Simulation summary

Calculations on RhIrO4 (space group Cmmm) with r²SCAN yield a V/N of 10.5 Å^3/atom.